{"compound": "lead lutetium tantalate (Pb2LuTaO6)", "space_group": "R3, no. 146", "method": "r2SCAN with the gap of HSE06, with independent particles", "imaginary refractive index k of the film at 193 nm": 1.62, "n_film(193 nm)": 2.67}
{"compound": "HfGeBr4Cl2", "space_group": "Cm, no. 8", "method": "r2SCAN with the gap of HSE06, with independent particles", "imaginary refractive index k of the film at 193 nm": 1.23, "n_film(193 nm)": 1.83}